Relaxed structures from a DFT study of Au on Al's site in AlN (P63mc)

They can include metastable forms, forms that only their symmetry keeps from distorting, and reference structures, such as a clean host or a free molecule. Many lattices were held, and may come from another functional. Learned potentials proposed many of the starting structures, and made any amorphous part.

A supercell with the defect (79 Al, 1 Au and 80 N atoms, charge -1, net moment 1 μB), relaxed in HSE06:
160
Lattice="-12.4285 0 0 6.2142 -5.3817 9.9579 -1.5536 13.4542 0" pbc="T T T"
Al -12.444 1.825 0.004
Al -9.306 1.824 0.002
Al -7.75 4.496 0.001
Al -1.568 4.499 0.001
Al -9.312 7.153 0.002
Al -3.121 7.16 0.001
Al -9.3 12.553 0.001
Al -6.215 12.564 0.005
Al -3.129 12.555 0
N -7.76 -0.897 1.908
N -4.661 -0.891 1.907
N -1.561 -0.895 1.908
N -9.315 1.804 1.909
N -6.214 1.791 1.898
N -3.107 1.794 1.9
N -0.007 1.805 1.911
N -10.877 4.483 1.899
N -7.76 4.488 1.904
N -4.661 4.482 1.9
N -1.56 4.488 1.902
N -9.318 7.164 1.904
N -6.212 7.176 1.899
N -3.112 7.167 1.903
N -0.001 7.173 1.899
N -10.871 9.854 1.905
N -7.767 9.866 1.899
N -4.662 9.868 1.9
N -1.557 9.855 1.905
N -10.874 -0.895 2.147
Al -10.875 0.929 2.509
Al -7.771 0.895 2.491
Al -4.66 0.899 2.491
Al -1.551 0.896 2.492
Al -9.319 3.594 2.487
Al -6.213 3.583 2.485
Al -3.106 3.587 2.488
Al -0.004 3.596 2.492
Al -10.877 6.276 2.485
Al -7.761 6.279 2.492
Al -4.664 6.275 2.491
Al -1.555 6.28 2.488
Al -9.319 8.963 2.482
Al -6.213 8.971 2.485
Al -3.11 8.965 2.482
Al 0 8.97 2.489
Al -10.85 11.644 2.506
Al -1.578 11.645 2.506
Al -7.764 11.662 2.488
Al -4.664 11.663 2.488
N -9.306 -1.804 4.412
N -6.211 -1.791 4.387
N -3.11 -1.79 4.387
N -0.016 -1.804 4.412
N -7.768 0.898 4.393
N -4.66 0.897 4.393
N -1.553 0.899 4.395
N 1.552 0.918 4.415
N -9.323 3.593 4.386
N -6.213 3.581 4.379
N -3.104 3.586 4.386
N -0.003 3.596 4.395
N -7.764 6.279 4.391
N -4.664 6.276 4.39
N -1.552 6.278 4.385
N 1.551 6.277 4.383
N -9.322 8.968 4.377
N -6.214 8.968 4.387
N -3.107 8.967 4.378
N -0.001 8.968 4.391
Al -7.763 -0.897 4.986
Al -4.661 -0.9 4.983
Al -1.559 -0.897 4.986
Al 1.553 -0.897 4.959
Al -9.319 1.801 4.986
Al -6.214 1.792 4.981
Al -3.107 1.793 4.982
Al -0.004 1.802 4.988
Al -7.765 4.479 4.97
Al -4.662 4.477 4.971
Al -1.557 4.488 4.984
Al 1.555 4.488 4.983
Al -9.325 7.177 4.969
Al -6.214 7.177 4.991
Al -3.105 7.177 4.97
Al 0 7.174 4.979
Al -7.773 9.868 4.968
Al -4.656 9.868 4.969
Al -1.557 9.859 4.984
Al 1.556 9.859 4.984
N -6.23 -3.58 6.853
N -3.091 -3.58 6.854
N 0.002 -3.591 6.882
N 3.104 -3.59 6.882
N -7.769 -0.894 6.882
N -4.66 -0.903 6.884
N -1.553 -0.893 6.882
N 1.553 -0.897 6.87
N -6.213 1.786 6.879
N -3.106 1.788 6.879
N -0.002 1.8 6.886
N 3.108 1.793 6.882
N -7.766 4.464 6.854
N -4.662 4.463 6.854
N -1.557 4.486 6.884
N 1.556 4.487 6.884
N -9.334 7.184 6.853
N -6.214 7.176 6.898
N -3.095 7.183 6.854
N 0 7.175 6.874
Al -6.218 -1.796 7.478
Al -3.102 -1.796 7.479
Al 0.001 -1.794 7.461
Al 3.105 -1.793 7.461
Al -7.769 0.898 7.471
Al -4.66 0.892 7.472
Al -1.552 0.898 7.473
Al 1.553 0.895 7.462
Al -6.214 3.586 7.465
Al -3.111 3.584 7.479
Al 0 3.594 7.475
Al 3.11 3.587 7.479
Al -7.794 6.261 7.46
Al -4.634 6.26 7.461
Al -1.555 6.285 7.478
Al 1.555 6.286 7.478
Al -6.214 9.004 7.46
Al -3.11 8.967 7.465
Al 0 8.966 7.47
Al 3.109 8.968 7.465
N -4.661 -4.172 9.286
N -4.407 6.122 9.286
N 4.406 6.124 9.284
N -1.547 -4.48 9.366
N 1.554 -4.478 9.37
N 4.653 -4.477 9.367
N -6.245 -1.752 9.373
N -3.077 -1.751 9.375
N 0.005 -1.795 9.366
N 3.101 -1.79 9.366
N -4.66 0.892 9.371
N -1.538 0.897 9.37
N 1.546 0.885 9.366
N 4.652 0.903 9.371
N -3.085 3.539 9.374
N 3.083 3.544 9.375
N -6.215 3.573 9.364
N 0.002 3.59 9.372
N -1.519 6.286 9.374
N 1.518 6.288 9.373
Al 0 -3.588 9.953
Al 3.106 -3.585 9.954
Al -4.662 -0.906 9.952
Al 1.55 -0.902 9.955
Al -6.215 1.788 9.954
Al 0.004 1.8 9.954
Al -4.644 4.454 9.957
Al -1.558 4.489 9.95
Al 1.557 4.493 9.951
Al 4.644 4.456 9.956
Au -6.215 7.191 9.952
